Computed values

According to GGA-PBE, Ag2PbO2 [C2/c] (-3% uniaxial strain along [100], other dimensions held) has a mean electron mass of 0.51 m_e.
At the r²SCAN level, GaInS3 [R3c] shows a mean electron mass of 0.10 m_e.
According to SCAN, 24R-carborundum [R3m] has a mean electron mass of 0.46 m_e. Experiment gives SiC (α, wurtzite, P63mc) an electron mass of 0.6 m_e.
According to GGA-PBE, ordered Mg0.5Zn0.5Se [R-3m] (-2% [0001] uniaxial strain) (remark: doubtful: the gap is so narrow that the bands may be inverted) has a mean electron mass of 0.22 m_e.
According to GGA-PBE, antifluorite dilithium oxide (under an applied pressure of 3 GPa) has a mean electron mass of 0.52 m_e.
At the GGA-PBE level, InSc2N3 [P-3m1] (+1% [0001] uniaxial strain) shows a mean electron mass of 0.52 m_e.
According to r²SCAN, tin monocarbide [R3m] ((0001) biaxial strain, ε = -0.75%) has a mean electron mass of 0.09 m_e.
At the DFT-LDA level, spinel cadmium gallium oxide shows a mean electron mass of 0.19 m_e.
At the mBJ level, Al3PAs2 [Cm] (remark: doubtful) shows a mean electron mass of 0.35 m_e.
According to r²SCAN, YAl4N5 [I4/mmm] has a mean electron mass of 0.25 m_e.
According to GGA-PBE, lithium tetrabromopalladate [P4/mmm] has a mean electron mass of 0.62 m_e.
At the GGA-PBEsol level, SnGe2SiO8 [Pm] (-3% uniaxial strain along [010]) shows a mean electron mass of 0.28 m_e.
According to WC, Na2HgO2 [I4/mmm] (+1.6% biaxial strain in the (001) plane) has a mean electron mass of 0.55 m_e.
According to GGA-PBE, sinoite (disilicon dinitride oxide) has a mean electron mass of 0.45 m_e.
At the GLLB-SC level, Ge2SbAsTe5 [P3m1] shows a mean electron mass of 0.09 m_e.
According to r²SCAN, löllingite-type ruthenium diarsenide (-0.75% [010] uniaxial strain) has a mean electron mass of 0.75 m_e.
According to r²SCAN, Ti2HfBa3O9 [Pmm2] has a mean electron mass of 0.88 m_e.
At the GGA-PBE level, MoCaBa2O6 [Fm-3m] ((001) biaxial strain, ε_∥ = +3%, ε_⊥ = 0) shows a mean electron mass of 0.94 m_e.
According to SCAN, ordered SrHf0.5Ti0.5O3 [Pmm2] (under +4.5% shear between [010] and [100]) has a mean electron mass of 1.56 m_e.
According to mBJ, SnGe4Si7 [Cm] (+1.5% uniaxial strain along [010]) has a mean electron mass of 0.31 m_e.
At the r²SCAN level, GaAgSeS [I2_12_12_1] shows a mean electron mass of 0.14 m_e.
At the r²SCAN level, a sheet of WSe2 (-0.5% biaxial strain in its plane) shows a mean electron mass of 0.33 m_e.
According to r²SCAN, a sheet of ordered InSe0.5S0.5 has a mean electron mass of 0.23 m_e.
According to r²SCAN, monoclinic magnesium wolframate ((010) biaxial strain, ε = -2%) has a mean electron mass of 1.89 m_e.
At the GGA-PBE level, ordered Ba0.5Ca0.5TiO3 [P4mm] ((001) biaxial strain, ε = +1.5%) (remark: doubtful) shows a mean electron mass of 0.69 m_e.
According to r²SCAN, MgGe2ZrO5 [P3m1] has a mean electron mass of 0.68 m_e.
At the r²SCAN level, GaYN2 [P-4m2] shows a mean electron mass of 0.24 m_e.
According to DFT-LDA, HfSi3O8 [P2] ((001) biaxial strain, ε_∥ = +1.5%, ε_⊥ = 0) has a mean electron mass of 0.49 m_e.
According to GGA-PBE, TlYS2 [R-3m] has a mean electron mass of 1.17 m_e.
According to PW91, tantalum(V) oxide [Pmmn] has a mean electron mass of 0.41 m_e.
At the GGA-PBEsol level, K4InTaCl12 [R-3m] (-1.5% biaxial strain in the (0001) plane) (remark: doubtful) shows a mean electron mass of 1.61 m_e.
According to rev-vdW-DF2, HgSWO6 [P-42_1m] (remark: doubtful) has a mean electron mass of 1.86 m_e.